GeSb2S2Te2 (R3m, No. 160), constrained to the SnSb2S2Te2 lattice / rev-vdW-DF2 / mean nearest-neighbour (NN) spacing 2.840 angstrom / average of the 6 shortest interatomic distances from the Ge site 2.920 angstrom
CsBr (cesium bromide) (Pm-3m, No. 221), constrained to the TlBr lattice / GGA-PBE / mean nearest-neighbour (NN) spacing 3.503 angstrom / average of the 8 shortest interatomic distances from the Cs site 3.503 angstrom
pyrochlore yttrium hafnate (Fd-3m, No. 227), uniaxial strain ∥ [110]: +1%, transverse dimensions constant / GGA-PBE / mean nearest-neighbour (NN) spacing 2.131 angstrom / smallest first-neighbour distance of yttrium 2.276 angstrom / maximum first-shell Y–neighbour separation r_max 2.541 angstrom
Pb2AlTaO6 (P4/mmm), +1% biaxial strain in the (001) plane, other dimensions held / GGA-PBE / mean nearest-neighbour (NN) spacing 2.119 angstrom / smallest first-neighbour distance of lead 2.639 angstrom / maximum first-shell Pb–neighbour separation r_max 3.017 angstrom
Ge2Y2Te5 (P-3m1, No. 164), uniaxial strain ∥ [1-100]: -1.5%, transverse dimensions constant / rev-vdW-DF2 / mean nearest-neighbour (NN) spacing 2.974 angstrom / smallest first-neighbour distance of yttrium 2.956 angstrom / maximum first-shell Y–neighbour separation r_max 3.205 angstrom
BiSbN2F2, isolated sheet, constrained to the BiAsN2F2 lattice / GGA-PBEsol (remark: doubtful) / mean nearest-neighbour (NN) spacing 1.979 angstrom / average of the 4 shortest interatomic distances from the Sb site 1.926 angstrom
Ga3B3N5As (Cm, No. 8), constrained to the Al3B3N5As lattice / GGA-PBEsol / mean nearest-neighbour (NN) spacing 1.646 angstrom / average of the 3 shortest interatomic distances from the Ga site 1.856 angstrom
Na3LiS4 (P3m1), +2% biaxial strain in the (0001) plane, other dimensions held / GGA-PBEsol / mean nearest-neighbour (NN) spacing 2.506 angstrom / smallest first-neighbour distance of sodium 2.778 angstrom / maximum first-shell Na–neighbour separation r_max 2.947 angstrom
ReMoS2Se2 (Pm, No. 6), ε_biax = +2.4% in the (001) plane, all other strains zero / PBE+D3(BJ) / mean nearest-neighbour (NN) spacing 2.445 angstrom / smallest first-neighbour distance of selenium 2.494 angstrom / maximum first-shell Se–neighbour separation r_max 2.581 angstrom
Al2NP (R3m, No. 160), constrained to the Ga2NP lattice / GGA-PBE / mean nearest-neighbour (NN) spacing 2.083 angstrom / mean radius of the first coordination shell around the aluminum site 2.173 angstrom
YHg (Pm-3m, No. 221), constrained to the MgY lattice / GGA-PBE / mean nearest-neighbour (NN) spacing 3.292 angstrom / average of the 8 shortest interatomic distances from the Hg site 3.292 angstrom
Sc3BSn (Pm-3m, No. 221), uniaxial strain ∥ [111]: +2%, transverse dimensions constant / GGA-PBEsol / mean nearest-neighbour (NN) spacing 2.503 angstrom / smallest first-neighbour distance of boron 2.315 angstrom / maximum first-shell B–neighbour separation r_max 2.315 angstrom
HfSiC2 (Cm, No. 8), strained +2.25% in shear between [010] and [100] / GGA-PBEsol / mean nearest-neighbour (NN) spacing 1.958 angstrom / smallest first-neighbour distance of hafnium 2.104 angstrom / maximum first-shell Hf–neighbour separation r_max 2.222 angstrom
GeO, sheet / r²SCAN / mean nearest-neighbour (NN) spacing 1.939 angstrom / out-of-plane distance between the outermost atoms 2.289 angstrom / lattice parameter a 2.966 angstrom / b-axis lattice constant 4.326 angstrom / average of the 3 shortest interatomic distances from the Ge site 1.940 angstrom
RuAl (ruthenium aluminide) (P213, No. 198), constrained to the RuSi lattice / DFT-LDA / mean nearest-neighbour (NN) spacing 2.398 angstrom / average of the 13 shortest interatomic distances from the Al site 2.680 angstrom
HfZrSe4, sheet, on the lattice of HfZrS4 / r²SCAN / mean nearest-neighbour (NN) spacing 2.650 angstrom / out-of-plane distance between the outermost atoms 3.225 angstrom / average of the 3 shortest interatomic distances from the Se site 2.658 angstrom
CdSO4 (cadmium(II) sulfate) (Cmcm, No. 63), constrained to the CaSO4 lattice / GGA-PBEsol / mean nearest-neighbour (NN) spacing 1.631 angstrom / average of the 8 shortest interatomic distances from the Cd site 2.445 angstrom
VTi2TaSi4 (Pmm2, No. 25), constrained to the HfTi2VSi4 lattice / GGA-PBEsol / mean nearest-neighbour (NN) spacing 2.563 angstrom / average of the 12 shortest interatomic distances from the Ta site 2.792 angstrom
TiCoCuAl (P4mm), +1.6% biaxial strain in the (001) plane, other dimensions held / GGA-PBEsol / mean nearest-neighbour (NN) spacing 2.524 angstrom / smallest first-neighbour distance of cobalt 2.506 angstrom / maximum first-shell Co–neighbour separation r_max 2.527 angstrom
RbP3C5 (Amm2, No. 38), constrained to the RbB3C5 lattice / GGA-PBEsol / mean nearest-neighbour (NN) spacing 1.588 angstrom / average of the 3 shortest interatomic distances from the P site 1.711 angstrom
ZrSi (zirconium monosilicide) (Cmmm, No. 65), constrained to the TiSi lattice / GGA-PBEsol / mean nearest-neighbour (NN) spacing 2.617 angstrom / average of the 12 shortest interatomic distances from the Zr site 2.720 angstrom
SnTiTe4, isolated sheet / GGA-PBEsol / mean nearest-neighbour (NN) spacing 2.776 angstrom / out-of-plane distance between the outermost atoms 3.515 angstrom / lattice parameter a 3.806 angstrom / b-axis lattice constant 6.954 angstrom / average of the 3 shortest interatomic distances from the Te site 2.850 angstrom
RuMo (P4/mmm, No. 123), constrained to the NbRu lattice / GGA-PBEsol / mean nearest-neighbour (NN) spacing 2.724 angstrom / average of the 14 shortest interatomic distances from the Mo site 2.903 angstrom
MgSnO2 (P-6m2), on the lattice of MgZnO2 / GGA-PBEsol / mean nearest-neighbour (NN) spacing 2.006 angstrom / average of the 5 shortest interatomic distances from the Sn site 2.060 angstrom
InAlSc4N6 (C2/m, No. 12), uniaxial strain ∥ [010]: +1%, transverse dimensions constant / GGA-PBEsol / mean nearest-neighbour (NN) spacing 2.169 angstrom / smallest first-neighbour distance of nitrogen 2.066 angstrom / maximum first-shell N–neighbour separation r_max 2.397 angstrom
TiZrBa2O6 (P4/mmm, No. 123), uniaxial strain ∥ [110]: +2.4%, transverse dimensions constant / GGA-PBE / mean nearest-neighbour (NN) spacing 2.212 angstrom / smallest first-neighbour distance of oxygen 1.958 angstrom / maximum first-shell O–neighbour separation r_max 2.154 angstrom
PbGe2WO8 (Cmm2, No. 35), constrained to the SnGe2WO8 lattice / GGA-PBEsol / mean nearest-neighbour (NN) spacing 1.926 angstrom / average of the 6 shortest interatomic distances from the Pb site 2.185 angstrom
Al2BiLaO6 (P4/mmm, No. 123), constrained to the LaBiFe2O6 lattice / GGA-PBEsol / mean nearest-neighbour (NN) spacing 2.059 angstrom / average of the 6 shortest interatomic distances from the Al site 1.903 angstrom
Zr3Hf3CN5 (Cm, No. 8), uniaxial strain ∥ [100]: +3%, transverse dimensions constant / GGA-PBE / mean nearest-neighbour (NN) spacing 2.291 angstrom / smallest first-neighbour distance of nitrogen 2.284 angstrom / maximum first-shell N–neighbour separation r_max 2.393 angstrom
SnTe (R-3m), on the lattice of GeTe / GGA-PBEsol / mean nearest-neighbour (NN) spacing 2.964 angstrom / average of the 6 shortest interatomic distances from the Sn site 2.964 angstrom
HfZrSiGe (Pmm2, No. 25), constrained to the ZrTiSiGe lattice / r²SCAN / mean nearest-neighbour (NN) spacing 2.667 angstrom / average of the 12 shortest interatomic distances from the Hf site 2.922 angstrom
CoSe (cobalt(II) selenide), isolated sheet / GGA-PBE / mean nearest-neighbour (NN) spacing 2.307 angstrom / out-of-plane distance between the outermost atoms 2.700 angstrom / lattice parameter a 3.741 angstrom / average of the 8 shortest interatomic distances from the Co site 2.476 angstrom